Computed values

We ran HSE06 hybrid DFT on Al2Ga2PAs3 [Pmm2] and found that its lattice parameter a is 3.982 Å, its b lattice parameter is 3.981 Å, its lattice constant c is 11.25 Å, its theoretical density is 4.181 g/cm3 and its average nearest-neighbour interatomic distance is 2.429 Å.